Computed values

Formula, Symmetry, Theory, Remark, Top optical phonon [cm-1]
KLuAg8Sb4, "C2/m, #12", PET-OMAD-S (machine-learned potential), without LO-TO splitting, 186